First-principles data

PBE+D3 gives a sheet of Ga2SeS a conduction-band effective mass of 0.19 m₀.
PBEsol predicts that Ti3NbC4 (space group Pmmm) (biaxial ε_∥ = -1.2%, (001) plane) has a volume per atom of 10 Å³/atom.
HSE06@PBE predicts that GaBP2 (space group R3m) (uniaxial [0001] strain of -0.5%) has a calculated band gap of 1.1 eV.
PBEsol gives Ni2Co4Ru (space group Cm) (biaxial ε_∥ = -0.8%, (010) plane) a lattice constant a of 10.73 Å, a unit cell dimension b of 2.497 Å, a c-axis lattice parameter of 6.041 Å, a density of 10.05 g/cm^3, a mean nearest-neighbour (NN) spacing of 2.416 Å and a smallest first-neighbour distance of ruthenium of 2.464 Å.
LDA predicts that VSSe (space group P3m1) ((0001)-plane biaxial strain: +1.6%, cell clamped out of plane) has a N(E) within ~0.2 eV of E_F of 0.843 states/eV per atom and a highest spin magnetic moment among all atomic sites of 0.004 μB.
AM05 gives NbHfCSi (space group R3m) a N(E) within ~0.2 eV of E_F of 0.733 states/eV per atom and a mean Fermi velocity ⟨v_F⟩ of 3.290 10⁵ m/s.
rVV10 gives ZnSnO2 (space group P4mm) an elastic stiffness c11 of 92.12 GPa, an elastic stiffness c12 of 85.74 GPa, an elastic stiffness c13 of 12.37 GPa, an elastic stiffness c33 of 20.37 GPa and an elastic stiffness c44 of -3.75 GPa.
PBEsol gives Co2W (space group P-3m1) a volume per atom of 12 Å³/atom.